Simulation summary

We ran binary-encounter-Bethe (BEB) theory on Hartree-Fock orbitals with an ωB97M-V threshold on gaseous Ge(NMe2)2 (name: bis(dimethylamido)germanium) (remark: not checked against measurements) and found that its peak total electron-impact ionization cross section is 19.1 Å² and its electron energy at the peak of the ionization cross section is 72 eV.